DFT results

[r2SCAN+U] Cs5Np2F12 (P-1): volume = 22.0 Å³ per atom
[r2SCAN] intermetallic TiNiAl (P6̄2m): volume = 13.9 Å³ per atom